{"formula": "MgSr2O2I2", "sg": "C2/m", "case": "(001)-plane biaxial strain: +1%", "xc": "HSE", "first-shell Mg bond distance (max.) [Å]": 1.910, "ε_zz (z normal to the (001) plane) [%]": -1.185}